Simulation summary

Sr in a 5 nm thick Ga19In17N36 layer was studied in drift-diffusion with HSE06 capture coefficients and radiative matrix elements, and fixed Auger coefficients, where its internal quantum efficiency at 1000 A/cm² equals 25.8 %.
Within drift-diffusion with HSE06 capture coefficients and radiative matrix elements, and fixed Auger coefficients, the Ca–P pair defect (host: Al2Ga17In17N36, thickness: 8 nm) is found to have an internal quantum efficiency at 1000 A/cm² of 32.7 %.
Within drift-diffusion with HSE06 capture coefficients and radiative matrix elements, and fixed Auger coefficients, Sr in a 10 nm thick Ga20In16N36 layer is found to have an internal quantum efficiency at 1000 A/cm² of 43.9 %.